Formula	Symmetry	Method	Static permittivity behind the polarons	Mean energy of the longitudinal polar phonons [meV]
Tl2VO4(AsO4)	Amm2	r²SCAN+rVV10	11.6	49